Computed values

Ti (P6_3/mmc), vacancy-mediated iridium diffusion, on the Ti sublattice, in a pair with one Ti vacancy / RPBE on r²SCAN geometries (remark: not checked against measurements; a lower path may be missing) / barrier to migration parallel to the (001) plane: 0.88 eV / highest saddle-point energy for solute jumps, relative to the most stable solute–vacancy pair: 0.88 eV
bcc Nb, Vac_{Nb}-mediated In_{Nb} diffusion, path: the lowest for long-range travel / DFT-PBEsol / migration barrier: 0.70 eV
Ru2Al3 (I4/mmm), Re migration by the vacancy mechanism, on Ru's site, paired with a vacancy of Ru / RPBE on r²SCAN geometries (remark: not checked against measurements; activation energies built on it missed their lab check) / barrier to migration parallel to the (001) plane: 2.85 eV / upper bound on the barrier to 3D long-range migration, E_m: 6.10 eV / highest saddle-point energy for solute jumps, relative to the most stable solute–vacancy pair: 2.92 eV
NZr (Fm-3m), vacancy-mediated bismuth diffusion, on the Zr sublattice, in a pair with one Zr vacancy / PBEsol on r²SCAN geometries (remark: not checked against measurements; activation energies built on it missed their lab check) / barrier to long-range 3D migration: 4.39 eV / highest saddle-point energy for solute jumps, relative to the most stable solute–vacancy pair: 2.23 eV
diffusion of the pair of substitutional As and a vacancy on Si sites along the (103)[010] symmetric tilt grain boundary in C11b WSi2 / DFT-r2SCAN (remark: not checked against measurements) / activation energy for migration along [010]: 1.76 eV / activation energy for migration along [-301]: 2.26 eV / excess migration barrier over bulk for the easiest direction: 0.76 eV / migration barrier in the easiest direction minus the bulk's, plus the segregation energy: -0.47 eV
Al2Pt (Fm-3m), vacancy-mediated manganese diffusion, on the Al sublattice, in a pair with one Al vacancy / optB86b-vdW on r²SCAN geometries (remark: not checked against measurements; activation energies built on it missed their lab check) / barrier to long-range 3D migration: 0.88 eV / highest saddle-point energy for solute jumps, relative to the most stable solute–vacancy pair: 0.72 eV
TiB2 (P6/mmm), Rh migration by the vacancy mechanism, on Ti's site, paired with a vacancy of Ti / PBEsol on r²SCAN geometries (remark: not checked against measurements; activation energies built on it missed their lab check) / barrier to migration parallel to the (001) plane: 5.61 eV / upper bound on the barrier to 3D long-range migration, E_m: 8.98 eV / highest saddle-point energy for solute jumps, relative to the most stable solute–vacancy pair: 3.99 eV
CW (P-6m2), interstitial iron diffusion / optB86b-vdW on r²SCAN geometries (remark: not checked against measurements) / barrier to migration parallel to the (001) plane: 2.78 eV / upper bound on the barrier to 3D long-range migration, E_m: 4.71 eV / transition-state solution energy of Fe, highest saddle, vs. elemental bulk Fe: 8.73 eV
Si3Ti5 (P6_3/mcm), vacancy-mediated antimony diffusion, begun from Sb on an Ti site and an Ti vacancy, lowest pair configuration with Sb relocated to an Si site / PBEsol on r²SCAN geometries (remark: not checked against measurements; an upper bound; activation energies built on it missed their lab check) / E_m along [001]: 2.47 eV / upper bound on the barrier to 3D long-range migration, E_m: 3.19 eV / highest saddle-point energy for solute jumps, relative to the most stable solute–vacancy pair: 0.75 eV
Rh (Fm-3m), vacancy-mediated beryllium diffusion, on the Rh sublattice, in a pair with one Rh vacancy / optB86b-vdW on r²SCAN geometries (remark: not checked against measurements) / barrier to long-range 3D migration: 1.19 eV / highest saddle-point energy for solute jumps, relative to the most stable solute–vacancy pair: 0.41 eV / solute–vacancy binding energy (positive = attractive): 0.02 eV
rutile GeO2 (P4_2/mnm), interstitial copper diffusion, path: the lowest for long-range travel along one line, charge +1 / DFT-PBEsol (remark: not checked against measurements) / migration barrier: 0.06 eV
Al2Au (Fm-3m), vacancy-mediated titanium diffusion, on the Al sublattice, in a pair with one Al vacancy / PBEsol on r²SCAN geometries (remark: not checked against measurements; activation energies built on it missed their lab check) / barrier to long-range 3D migration: 1.04 eV / highest saddle-point energy for solute jumps, relative to the most stable solute–vacancy pair: 0.92 eV
NV2 (P-31m), vacancy-mediated lithium diffusion, substituting for V, as a complex with a vacant V site / PBEsol on r²SCAN geometries (remark: not checked against measurements; a structure wasn't relaxed in its final electronic state; activation energies built on it missed their lab check) / barrier to migration parallel to the (001) plane: 3.05 eV / upper bound on the barrier to 3D long-range migration, E_m: 3.12 eV / highest saddle-point energy for solute jumps, relative to the most stable solute–vacancy pair: 1.46 eV
AlSc (Pm-3m), vacancy-mediated tungsten diffusion, begun from W on an Sc site and an Sc vacancy, lowest pair configuration with W relocated to an Al site / DFT-r2SCAN (remark: not checked against measurements; activation energies built on it missed their lab check) / barrier to long-range 3D migration: 2.12 eV / highest saddle-point energy for solute jumps, relative to the most stable solute–vacancy pair: 2.12 eV
AlCTi2 (P6_3/mmc), vacancy-mediated lanthanum diffusion, on the Al sublattice, in a pair with one Al vacancy / PBEsol on r²SCAN geometries (remark: not checked against measurements; activation energies built on it missed their lab check) / barrier to migration parallel to the (001) plane: 0.66 eV / highest saddle-point energy for solute jumps, relative to the most stable solute–vacancy pair: 0.14 eV
3C-CSi, Vac_{Si}-mediated Sb_{Si} diffusion, path: the lowest for long-range travel, charge +1 / DFT-HSE06 (remark: not checked against measurements) / migration barrier: 6.48 eV / activation volume for migration (positive when the barrier increases with pressure): 11.7 Å³ / rate of change of the diffusion barrier with equibiaxial tensile strain in the (001) plane, lowest value over orientations: -355 meV/% / dE_m/dε for in-plane biaxial strain, (001) plane (ε > 0 in tension, max. over orientations): 33 meV/% / min. dE_m/dε over orientations (uniaxial stress ∥ [110], tensile ε > 0): -197 meV/% / maximum strain derivative of the migration barrier over orientations, uniaxial stress along [110] (tensile strain positive): 48 meV/%